With HSE06 on r2SCAN geometries, we obtain for cleavage fracture along a (111) sheet of N_i defects in silicon in Fd-3m (Γ_N = 1.95 nm⁻² (1 per 4 primitive 2D cells), cell charge q = 0, cleaved between atomic planes spaced by 2.36 Å) (remark: not checked against measurements; may depend on the slab's thickness; less certain, as the guest may lift the face's reconstruction) a change in the relaxed work of separation per N atom (its segregation energy from the crystal to the new surface, negative if it embrittles) of -2.26 eV and a relative change in the relaxed work of separation (from the pure crystal's) of -23.1 %.